DFT results

Within r2SCAN meta-GGA, SrAu2Al2 [I4/mmm] is found to have a mean Bader charge on strontium atoms of 1.43 e, a mean Bader charge on gold atoms of -2.34 e and a mean Bader charge on aluminum atoms of 1.63 e. Within r2SCAN meta-GGA, RaFe2P2 [I4/mmm] is found to have a DOS(EF) (with SOC) of 0.10 per eV per atom.